monoclinic O6 Ru1 Sc1 Sr2 (space group C2/m) was studied in DFT-r2SCAN, where its formation energy equals -2.80 eV per atom.

trigonal C1 Gd2 N2 O2 (space group P-3m1) (ε_biax = +0.8% in the (0001) plane) was studied in DFT-PBEsol, where its strain normal to the (0001) plane equals -0.617 %.

Within DSH, β-dimagnesium diphosphate is found to have a computed band gap of 9.76 eV.

tetragonal B2 Fe1 Ir1 Sc1 (space group I-4m2) was studied in DFT-PBEsol, where its computed band gap equals 0.00 eV.